Simulation summary

compound & case & method & remark & total electron-impact ionization cross section at 50 eV [Å²] & total electron-impact ionization cross section at 70 eV [Å²] & total electron-impact ionization cross section at 100 eV [Å²] & total electron-impact ionization cross section at 200 eV [Å²] & total electron-impact ionization cross section at 500 eV [Å²] & total electron-impact ionization cross section at 1000 eV [Å²] \\
\hline
gaseous Al(C5Me5)Me & name: methyl(pentamethylcyclopentadienyl)aluminium & binary-encounter-Bethe (BEB) theory on G0W0 levels//ωB97X-D3(BJ) & not checked against measurements & 33.0 & 34.1 & 32.6 & 25.2 & 14.4 & 8.68 \\